{"compound": "Y₃GaO₆", "space_group": "Cmc2₁", "system": "biaxial ε_∥ = +2%, (001) plane", "method": "PET-MAD-S 1.6 (machine-learned potential)", "strain-induced change in total energy [meV per atom]": 8.633, "mean in-plane stress σ_∥ (positive = tensile) [GPa]": 4.997}
{"compound": "HfNbIr₆", "space_group": "Fm-3m", "method": "SevenNet-0 (machine-learned potential)", "polycrystalline P-wave velocity [km s⁻¹]": 4.419, "polycrystalline transverse sound velocity [km s⁻¹]": 1.768, "Debye temperature Θ_D from the average sound velocity [K]": 240.0}
{"compound": "Ir₂AgCu₃Al₂", "space_group": "R3m", "system": "biaxial ε_∥ = -2%, (0001) plane", "method": "r2SCAN", "volume [Å³/atom]": 13.0}
{"compound": "W₄BC", "space_group": "P2/c", "method": "PBEsol", "N(E) within ~0.4 eV of E_F [states/eV per atom]": 0.435}
{"compound": "Li₂MgCl₂Br₂", "space_group": "Cmmm", "method": "HSE06", "computed direct band gap [eV]": 6.305}
{"compound": "MnSnS4", "space_group": "P2/m", "system": "spins ferromagnetic", "method": "HSE06", "largest local magnetic moment (spin contribution) [Bohr magnetons]": 3.556}
{"compound": "Nb3V3Fe2", "space_group": "Fmmm", "system": "Fmmm order with 75% unlike pairs", "method": "r2SCAN", "E_f [eV per atom]": 0.14}
{"compound": "Zn₆Hg₂S₆TeSe", "space_group": "Imm2", "system": "biaxial ε_∥ = +1.6%, (001) plane", "method": "AM05", "m_h* (harmonic average over directions) [m_e]": 0.259}